[r2SCAN] Ge in Fd-3m, 30° Shockley partial dislocation with an F interstitial, Burgers vector 1/6⟨112⟩, line along ⟨110⟩, glide plane (111), core structure: glide set, with its core atoms paired along the line, one defect per 16.1 Å of line (remark: this method missed its lab check in Si): defect–dislocation interaction energy at defect charge q = -1, with attraction counted as positive = 0.76 eV
[RPBE on PBEsol geometries] Cu in Fm-3m, C interstitial at the (1/2)⟨110⟩ dislocation of 60° character, b = 1/2⟨110⟩, ξ ∥ ⟨110⟩, (111) glide plane, defect repeated periodically every 7.6 Å along the line (remark: the same calculation in r2SCAN missed its lab check): E_b to the dislocation, positive if attractive = 0.32 eV
[r2SCAN] Si in Fd-3m, interstitial B at the 30° Shockley partial, Burgers vector 1/6⟨112⟩, line along ⟨110⟩, glide plane (111), core structure: glide set, with its core atoms paired along the line, one defect per 15.4 Å of line (remark: this method missed its lab check): E_b to the dislocation (E_b > 0 attractive), E_F − E_VBM = 0.14 eV = 0.88 eV, E_b to the dislocation (E_b > 0 attractive), E_F − E_VBM = 0.73 eV = 1.51 eV
[dielectric-dependent r2SCAN hybrid on r2SCAN geometries] GaAs in F-43m, C on As's site at the Ga core of the perfect 60° dislocation, Burgers vector 1/2⟨110⟩, line along ⟨110⟩, glide plane (111), core structure: glide set, with a 5/7 ring and a single period, one defect per 16.0 Å of line (remark: the same calculation in r2SCAN missed its lab check in Si; includes the potential of a charged line, which depends on the cell): defect–dislocation interaction energy at defect charge q = -1, with attraction counted as positive = 0.73 eV
[r2SCAN] SiC in P63mc, interstitial H at the Si core of the basal 90° Shockley partial, 4H polytype, Burgers vector 1/3⟨1-100⟩, line along ⟨11-20⟩, glide plane (0001), core structure: glide set, with the double-period reconstruction, one defect per 12.3 Å of line (remark: this method missed its lab check in Si): E_b to the dislocation (E_b > 0 attractive), E_F − E_VBM = 0.48 eV = 1.49 eV, E_b to the dislocation (E_b > 0 attractive), E_F − E_VBM = 2.4 eV = 0.74 eV
[HSE06 on r2SCAN geometries] GaP in F-43m, manganese on the gallium sublattice at the P-core 30° Shockley partial dislocation, Burgers vector 1/6⟨112⟩, line along ⟨110⟩, glide plane (111), core structure: glide set, with its core atoms paired along the line, one defect per 15.4 Å of line (remark: the same calculation in r2SCAN missed its lab check in Si; includes the potential of a charged line, which depends on the cell): defect–dislocation interaction energy at defect charge q = -1, with attraction counted as positive = 0.65 eV
[PBEsol] Ru in P63/mmc, substitutional Mo solute on the Ru site at the core of a basal-slip ⟨a⟩ edge dislocation, b = 1/3⟨11-20⟩, ξ ∥ ⟨1-100⟩, gliding on (0001), periodic images of the defect 9.3 Å apart along the line (remark: the same calculation in r2SCAN missed its lab check in other metals): E_b to the dislocation, positive if attractive = 0.40 eV
[RPBE] Co in P63/mmc, substitutional Zn solute on the Co site at the core of a basal-slip ⟨a⟩ edge dislocation, b = 1/3⟨11-20⟩, ξ ∥ ⟨1-100⟩, gliding on (0001), periodic images of the defect 8.7 Å apart along the line (remark: the same calculation in r2SCAN missed its lab check in other metals): E_b to the dislocation, positive if attractive = 0.23 eV
[r2SCAN on PBEsol geometries] Mo in Im-3m, Nb_Mo at the 71° mixed 1/2⟨111⟩ dislocation, b = 1/2⟨111⟩, ξ ∥ ⟨111⟩, (110) glide plane, defect repeated periodically every 8.1 Å along the line (remark: this method missed its lab check in other metals): E_b to the dislocation, positive if attractive = 0.27 eV
[PBEsol] Ir in Fm-3m, N interstitial at the (1/2)⟨110⟩ dislocation of 60° character, b = 1/2⟨110⟩, ξ ∥ ⟨110⟩, (111) glide plane, defect repeated periodically every 8.1 Å along the line (remark: the same calculation in r2SCAN missed its lab check in other metals): E_b to the dislocation, positive if attractive = 1.76 eV
[PBEsol] W in Im-3m, substitutional Ge (W site) at the 1/2⟨111⟩ dislocation of edge character, b = 1/2⟨111⟩, ξ ∥ ⟨112⟩, (110) glide plane, defect repeated periodically every 7.7 Å along the line (remark: the same calculation in r2SCAN missed its lab check): E_b to the dislocation, positive if attractive = 1.24 eV
[RPBE on PBEsol geometries] Ta in Im-3m, tungsten replacing tantalum at the pure screw (1/2)⟨111⟩ dislocation, 1/2⟨111⟩ dislocation, line along ⟨111⟩, one defect every 8.5 Å along the dislocation (remark: the same calculation in r2SCAN missed its lab check; only the best place tried, as it's hardly bound or is repelled): E_b to the dislocation, positive if attractive = 0.00 eV